Simulation summary

HSE predicts that monoclinic Cl1 Dy1 O3 Ti1 in C2/m has a density of 5.46 g/cm³ and an energy above competing phases of -16 meV/atom.

r²SCAN gives orthorhombic Ge3 In3 La2 in Pmmm a net magnetic moment of 0.0 μB/atom.

full matrix elements in PBEsol, on HSE06's bands predicts that BeAl2SiN4 in I-42m has an electron mobility from full matrix elements of 840 cm²/(V s).

HSEsol gives triclinic Br4 I1 Ta1 in P-1 a formation energy of -0.9 eV/atom.

r²SCAN gives cubic Cu3 S4 V1 in P-43m a lattice thermal conductivity in its best direction at 300 K by the Boltzmann equation in r2SCAN of 8.62 W/(m K).

Boltzmann equation in r2SCAN+rVV10 gives tetragonal Al2 As4 Ca1 Sn1 in I-42m a share of the lattice thermal conductivity that is tunnelling between modes at 300 K by the Boltzmann equation in r2SCAN of 2.84 %, a ratio of the best direction's lattice thermal conductivity to the worst's at 300 K by the Boltzmann equation in r2SCAN of 1.49, a lattice thermal conductivity in its worst direction at 300 K by the Boltzmann equation in r2SCAN of 2.69 W/(m K), a mean width of the phonons, as a share of their frequency, at 300 K by the Boltzmann equation in r2SCAN of 1.52 % and a mean lattice thermal conductivity in r2SCAN with dispersion forces at 300 K of 3.58 W/(m K).

Boltzmann equation in r2SCAN+rVV10 gives BiGeTe3 in R-3 (temperature: 300) a mean lattice thermal conductivity at 300 K by the Boltzmann equation in r2SCAN of 2.06 W/(m K), a lattice thermal conductivity in its worst direction at 300 K by the Boltzmann equation in r2SCAN of 0.84 W/(m K), a ratio of the best direction's lattice thermal conductivity to the worst's at 300 K by the Boltzmann equation in r2SCAN of 3.17, a mean width of the phonons, as a share of their frequency, at 300 K by the Boltzmann equation in r2SCAN of 1.47 % and a share of the lattice thermal conductivity that is tunnelling between modes at 300 K by the Boltzmann equation in r2SCAN of 3.85 %.

r2SCAN+rVV10 gives CaY2Te4 in P2/m a net magnetic moment of 0.0 μB/atom.

r²SCAN predicts that trigonal C3 Hf2 Ti1 in P-3m1 has a phonon-limited resistivity at 300 K along the best direction in r2SCAN of 13.38 μΩ cm.

r²SCAN predicts that trigonal Ba1 Cu2 Ge1 S4 in P3$_1$21 has a formation energy of -1.0 eV/atom.

r²SCAN predicts that hexagonal As1 Nb3 Te3 in P6$_3$/m has a density of 7.16 g/cm³, an energy above competing phases of -13 meV/atom, a cohesive energy of 4.78 eV/atom and a states at Fermi level of 0.35 per eV per atom.

r²SCAN predicts that orthorhombic barium monoferrite in Cmc2$_1$ has a formation energy of -2.2 eV/atom.

r²SCAN predicts that orthorhombic Sn3 Te4 in Cmmm has a formation energy of -0.2 eV/atom.

GGA-PBEsol predicts that orthorhombic Al1 B4 Sc3 in Pmmm has a volume of 12 Å³/atom.

r²SCAN gives the (0001) surface of Sc2MgN in P63/mmc a surface energy of 1.1 J/m2.

r²SCAN predicts that NiSbO4 in I41md has a formation energy of -1.3 eV/atom.